Computed values

Sn2Si2CGe3 (R3m) by PET-MAD-S 1.6 (machine-learned potential) => second-order elastic constant C44 35.40 GPa
face-centered cubic Mg by PBE => second-order elastic constant C44 23.67 GPa, Poisson's ratio (Voigt–Reuss–Hill average) 0.316, longitudinal sound speed in the polycrystalline material 5.644 km/s, isotropic aggregate VS 2.929 km/s, Debye temperature ΘD from the average sound velocity 343.0 K [experiment: Mg (P63/mmc): Poisson's ratio 0.3 (acoustic wave velocities), transverse speed of sound 3.08 km/s, Debye temperature 400 K (low-temperature value); Mg (phase not stated): longitudinal speed of sound 5.77 km/s (bulk (plate) velocity)]